Si3GeSn2 [P3m1], -2.25% biaxial strain in the (0001) plane / HSE06 / strain normal to the (0001) plane: 0.975 %
tetragonal DyIrSi3 [I4mm, tetragonal], [100] axis strained uniaxially by +1% / PBEsol+SOC / density of states within about 0.2 eV of the Fermi level: 1.550 states/eV per atom / largest spin moment on one atom: 4.500 μB / largest orbital moment on one atom, in size: 2.865 μB; vs lab value: unstrained DyIrSi3 (I4mm): ordered moment = 8.7 μB (for Dy, average moment, incommensurate modulated structure, 161Dy Mossbauer)
cubic Cu6O8Si [F-43m, cubic] / MS-B86bl / net magnetic moment: 0.4 μB/atom
tetragonal Fe2Si2Y [I4/mmm, tetragonal] / MGGAC / density of states within about 0.2 eV of the Fermi level: 0.861 states/eV per atom
cubic F6K2RuTi [Fm-3m, cubic] / SevenNet-0 (machine-learned potential) / volume: 15 Å³/atom
orthorhombic FH3K2Mg [Immm, orthorhombic], under an applied pressure of 4.5 GPa / DD-PBE0 / calculated smallest direct gap: 6.976 eV
tetragonal CuPdZr [I4mm, tetragonal] / PET-MAD-S 1.6 (machine-learned potential) / bulk modulus: 127 GPa
tetragonal Ba2O6SbTl [I4/m, tetragonal] / PBEsol / lowest optical phonon at the zone centre (negative if imaginary): 24.04 cm⁻¹